Simulation summary

compound & case & theory & remark & result \\
\hline
α-cristobalite SiO$_2$(101) slab terminated by 4.9 single Si–OH groups per nm² of surface & etch step (*NH)2(*O)SiF + HF(g) + H2O(g) → (*NH)2SiF2 + *OH + H2O(g) (HF breaking the Si-O back bond, with H2O as the proton's relay; NH in place of two of the site's O neighbours), simulation cell of 1.63 nm² & transition-state theory on HSE06-D3(BJ)//r2SCAN+rVV10 & r2SCAN+rVV10 missed its lab check on barriers; a lower path may exist & log10 of the rate constant in s⁻¹ for passage from the adsorbed state through the TS at 25 °C -22.3; log10 of the rate constant in s⁻¹ for passage from the adsorbed state through the TS at 250 °C -8.0; log10 of the rate constant in s⁻¹ for passage from the adsorbed state through the TS at 600 °C -0.5 \\
4H-SiC & defect pair of a Mg substitutional on Si and a vanadium substitutional on Si, 4H polytype, charge -1, on the Si site with 4 C at 1.88 to 1.89 Å and the Si site with 4 C at 1.89 to 1.90 Å, atom: Mg with 4 C at 2.07 to 2.14 Å, part of the defect & PBEsol ΔSCF on r2SCAN geometries & such values missed their lab check, which had only other elements; the frozen core may make Mg's shifts 10 to 20% too large & Mg 2p core-level shift with respect to Mg_Si in the -2 charge state 0.67 eV \\
amorphous gallium zinc oxide with an atomic Ga:Zn ratio of 1:2 & Zn atom (bonded to 4 O; 2.31 Å from the defect) at interstitial H (charge +1; as a hydroxyl; nearest metals Zn at 2.3 Å, Zn at 2.5 Å, Ga at 2.6 Å, Zn at 2.8 Å and Ga at 2.9 Å) & LAK on r2SCAN geometries & such values missed their lab check; a learned potential made the glass; includes a lasting rearrangement of the glass; the sign means little, as η is near 1 & ⁶⁷Zn quadrupole coupling constant (C_Q) 18.8 MHz \\
reaction Co(acac)2(g) + BH3(g) → Co(s) + BH2OC(CH3)(CHC(CH3)(O))(g) + 2 C2H4(g) + CO2(g) & acac: acetylacetonate & RPBE//rev-vdW-DF2 & this method missed its lab check, putting depositions too far uphill & electronic energy change of the reaction, ΔE -1.54 eV; reaction Gibbs energy at 200 °C with all gaseous species at partial pressures of 1 bar -3.09 eV; reaction Gibbs energy at 300 °C with all gaseous species at partial pressures of 1 bar -3.40 eV; reaction Gibbs energy at 400 °C with all gaseous species at partial pressures of 1 bar -3.70 eV \\
amorphous oxide with a metal composition of In:Ga:Zn = 2:1:2 & O atom (bonded to 2 In and 1 Zn; 3.11 Å from the defect) at an O vacancy (charge 0; the missing O was bonded to 2 In and 1 Zn; nearest metals In at 1.7 Å, In at 1.9 Å, Zn at 2.0 Å, Zn at 2.9 Å and Ga at 3.6 Å) & LAK on r2SCAN geometries & such values missed their lab check; a learned potential made the glass & C_Q(¹⁷O) 3.89 MHz \\
m-HfO$_2$ & $\mathrm{F_{O}}$-$\mathrm{Sn_{Hf}}$, charge 0, spin 1/2, on the O site with 3 Hf at a mean 2.08 Å, about C1 symmetry, nucleus: Hf with 7 O at 2.01 to 2.29 Å, 3.84 Å from the atom with the most spin & PBEsol on HSE06 geometries & this charge is never the stable one & site spin magnetisation (Voronoi-cell integration) 0.007 electrons \\
a single Pd adatom on Cu(110) & - & transition-state theory on r2SCAN+rVV10 & this method missed its lab check on barriers; the prefactor is assumed, and may be tenfold off & adatom-surface atom exchange rate per path at 25 °C 320000 s⁻¹; adatom-surface atom exchange rate per path at 100 °C 7.4e+06 s⁻¹; adatom-surface atom exchange rate per path at 250 °C 2.7e+08 s⁻¹; adatom-surface atom exchange rate per path at 400 °C 2e+09 s⁻¹ \\
monoclinic Ga$_2$O$_3$ & $\mathrm{Be_{Ga}}$-$\mathrm{Va_{O}}$, mean bond lengths 1.84 Å to the 4 O neighbours of the Ga site and 1.91 Å to the 3 Ga neighbours of the O site, net magnetization 1 μB at charge 0 and 0 μB at charge -1, metastable configuration of charge -1 & DD-r2SCAN + one-dimensional multiphonon theory with HSE06 coupling & one charge is never the lowest (negative U); from an extrapolated curve; such values missed their lab check badly, and real capture can be far faster & direct multiphonon-emission cross section for conduction-band electron capture at 300 K, q = 0 1.1e-13 cm² \\